Computed values

PBEsol run on NbRh (Pmma) finished: average DOS within approximately ±0.4 eV of the Fermi level = 0.885 states/eV per atom
PBEsol run on intermetallic MgHf2Ni4Al (11-20) surface (P-3m1), film thickness 10.3 Å finished: surface energy = 1.97 J m-2
r2SCAN run on magnesium lanthanum nickel phosphide MgLaNi2P2 (P-3m1) finished: formation energy per atom = -0.96 eV per atom
r2SCAN run on A15 GeMo3, W substituting for Mo, 4.17% W-doped finished: lattice parameter a = 4.936 angstrom, mean distance between the dopant and its 14 nearest neighbours = 2.867 angstrom, ΔV_atom/V_atom = 0.055 %
AM05 run on intermetallic ZrTiZn4 (F-43m), neutral vacant Zn site, cell size N_atoms = 24 finished: average DOS within approximately ±0.4 eV of the Fermi level = 0.846 states/eV per atom, spin polarisation in the vicinity of the Fermi level = -4.79 %, largest local spin magnetic moment μ_spin = 1.139 Bohr magnetons
r2SCAN+rVV10 run on scandium iridium cobalt boride ScIrCoB2 (I-4m2), neutral vacant B site, cell size N_atoms = 25 finished: average DOS within approximately ±0.4 eV of the Fermi level = 0.533 states/eV per atom
SCAN+rVV10 run on intermetallic Ti3Mo5 (Im-3m) finished: volume per atom = 15.4 Å3/atom
optB86b-vdW run on intermetallic Ca4AuBi3 (P4/mmm), Hg substituting for Au, 1 in every 4 substituted (remark: doubtful: it includes the strain energy of another functional's geometry) finished: ΔE_sub = 0.39 eV
LDA run on Ta3MoRh2Co2 (Fmm2) (remark: doubtful: it includes the strain energy of another functional's geometry) finished: formation energy per atom = -0.27 eV per atom
HSE03 run on Ag2PbBr4 (C2/m) finished: calculated lowest direct band-gap energy E_dir = 3.551 eV
PBEsol+D3(BJ) run on Al4AsGa2Sb5 (Pmm2), neutral vacant Al site (site 2 of 3), 24-atom supercell, referenced to the pure elements (remark: doubtful: it includes the strain energy of another functional's geometry) finished: defect formation enthalpy ΔHf = 2.42 eV
PBEsol run on Pd4Cu3In2 (C2/m) finished: Debye temperature from elastic wave velocities = 261.6 K